First-principles data

Compound & Symmetry & System & Theory & Result \\
\hline
wurtzite AlN & P63mc & Ni on Al's site, charge -1, spin 1, about Cs symmetry, nucleus: Al with 4 N at 1.86 to 1.90 Å, 3.04 Å from the atom with the most spin & DD-PBE0 on HSE06 geometries & quadrupole coupling eQVzz/h of ²⁷Al -2.42 MHz; net spin on the atom (in its Voronoi cell) 0.002 electrons \\
sapphire (Al$_{2}$O$_{3}$) & - & fluorine incorporated on the oxygen sublattice adjacent to nitrogen incorporated on the oxygen sublattice, charge +1, spin 1/2, about C1 symmetry, nucleus: Al with 4 O at 1.78 to 1.94 Å and 1 N at 1.88 Å, 1.88 Å from the atom with the most spin & HSE06 & quadrupole coupling eQVzz/h of ²⁷Al 7.85 MHz; field-gradient asymmetry η 0.88; net spin on the atom (in its Voronoi cell) 0.000 electrons; net s spin on the atom (in its PAW sphere) -0.003 electrons; net p spin on the atom (in its PAW sphere) -0.004 electrons; net d spin on the atom (in its PAW sphere) 0.002 electrons \\